Task: estimate the r2SCAN result for a Ga atom (neighbours O at 1.81, 1.82 and 1.85 Å; nearest metal Ga at 3.12 Å; 1.74 Å from the defect) with the most spin in its sphere at an O vacancy (charge +1; the missing O was bonded to 2 Ga and 2 Zn; nearest metals Ga at 1.7 Å, Ga at 1.9 Å, Zn at 2.5 Å, Zn at 3.3 Å and Zn at 3.7 Å) in reduced-density amorphous InGaZnO4 (ρ = 5.24 g cm⁻³) (remark: a learned potential made the glass; this form is never the stable one in HSE06).
Answer: net s spin on the atom (in its PAW sphere) 0.054 electrons, net p spin on the atom (in its PAW sphere) 0.080 electrons and net d spin on the atom (in its PAW sphere) 0.013 electrons